| Crystal | Symmetry | Functional | Result |
|---|---|---|---|
| SrCoNpO5 | C2/c | r2SCAN+U | formation energy per atom -2.80 eV per atom |
| Ba2LaMg9 | R-3m | DFT (r2SCAN) | average Ba Bader charge 0.91 e; average La Bader charge 1.14 e; average Mg Bader charge -0.33 e |
| HgCr4Se8 | F-43m | DFT (r2SCAN) | total DOS at the Fermi energy calculated with SOC 0.23 per eV per atom |
| Co4Al11 | P-1 | DFT (r2SCAN) | ε2 at 3 eV excluding the intraband (Drude) term 23; ε2 at 5 eV excluding the intraband (Drude) term 11 |
| orthorhombic CoTe2 | - | DFT (r2SCAN) | number of electrons in occupied 3d states per Co atom 7.9; mean energy of the filled cobalt 3d states measured from the Fermi level -2.08 eV; number of electrons in occupied 5s states per Te atom 1.9; mean energy of the filled tellurium 5s states measured from the Fermi level -12.11 eV; number of electrons in occupied 5p states per Te atom 4.2; mean energy of the filled tellurium 5p states measured from the Fermi level -3.97 eV |
| CaZn2AlSi | Imm2 | DFT (r2SCAN) | ε2 at 0.5 eV excluding the intraband (Drude) term 23; ε2 at 0.75 eV excluding the intraband (Drude) term 18; ε2 at 1 eV excluding the intraband (Drude) term 8.9; ε2 at 1.25 eV excluding the intraband (Drude) term 14; ε2 at 1.5 eV excluding the intraband (Drude) term 12; ε2 at 2 eV excluding the intraband (Drude) term 19 |
| PtAgSn2 | P-3m1 | DFT (r2SCAN) | number of electrons in occupied 5d states per Pt atom 9.1; mean energy of the filled platinum 5d states measured from the Fermi level -3.72 eV; number of electrons in occupied 4d states per Ag atom 9.8; mean energy of the filled silver 4d states measured from the Fermi level -5.17 eV; number of electrons in occupied 5s states per Sn atom 1.6; mean energy of the filled tin 5s states measured from the Fermi level -7.32 eV |
| C5H9Br4FeN2 | P21 | r2SCAN+rVV10 | antiferromagnetic-to-paramagnetic transition temperature 15 K; TMF 34 K; θCW -31 K; magnon band width 3.7 meV |
| Ag2HgICl3 | Cm | r2SCAN+rVV10 | number of electrons in occupied 3p states per Cl atom 5.6; normalized first moment of the occupied Cl 3p projected density of states about the VBM -3.03 eV |
| LaFeCoGe2 | I-4m2 | DFT (r2SCAN) | EFG tensor eigenvalue Vzz for La -4.84 ×10²¹ V/m²; EFG asymmetry parameter η at the La site 0.07; size of the La NMR quadrupolar coupling CQ 24.1 MHz; highest NQR transition frequency for La 5.17 MHz; EFG tensor eigenvalue Vzz for Fe 2.37 ×10²¹ V/m²; EFG asymmetry parameter η at the Fe site 0.01 |
| La3Rh6Ge5 | Pmmn | DFT (r2SCAN) | average La Bader charge 1.56 e; average Rh Bader charge -0.69 e; average Ge Bader charge -0.11 e |
| Ga2HfF6 | P42/mnm | DFT (r2SCAN) | number of electrons in occupied 2p states per F atom 5.6; normalized first moment of the occupied F 2p projected density of states about the VBM -4.24 eV |
| CsScUSe5 | Cmcm | r2SCAN+rVV10 | minimum Se–Se interatomic distance 2.37 Å; distance between the nearest scandium and selenium atoms 2.70 Å; distance between the nearest uranium and selenium atoms 2.90 Å; distance between the nearest cesium and selenium atoms 3.59 Å |
| MgZrZnGa | Pmmm | DFT (r2SCAN) | ε2 at 0.5 eV excluding the intraband (Drude) term 26; ε2 at 0.75 eV excluding the intraband (Drude) term 25; ε2 at 1 eV excluding the intraband (Drude) term 19; ε2 at 1.25 eV excluding the intraband (Drude) term 18; ε2 at 1.5 eV excluding the intraband (Drude) term 16; ε2 at 2 eV excluding the intraband (Drude) term 15 |
| MgZn13 | Fm-3c | DFT (r2SCAN) | reflectivity for light of wavelength 450 nm 78 %; reflectivity for light of wavelength 550 nm 80 %; reflectivity for light of wavelength 633 nm 77 %; reflectivity for light of wavelength 650 nm 76 % |
| LaZnGa4 | P6/mmm | DFT (r2SCAN) | width of the hyperbolic region 0.00 eV; average interband contribution to Im(ε) in the 800–2500 nm range 71 |